DFT results

- SrPtO3 [P6322]: TASK calculated E_g 2.72 eV
- NbCrN [P4/nmm, tetragonal]: BEEF-vdW density of states within about 0.2 eV of the Fermi energy 0.404 states/eV per atom